DFT results

GaN (gallium(III) nitride), O–Sn defect pair (ON–SnGa), charge 0, Cs symmetry, local vibrational mode: the only one, in a phonon gap by DFT-r2SCAN (remark: its lab check passed, but had no case like this) -> Δω_harm (¹⁶O → ¹⁸O at the defect O) -4.0 cm-1